Calculated properties

With PET-OMAD-S (machine-learned potential), we obtain for a 2D form of In₅GaSe₆ an enthalpy of mixing from the two-dimensional end members GaSe and InSe of the same structure type of 3.567 meV/atom.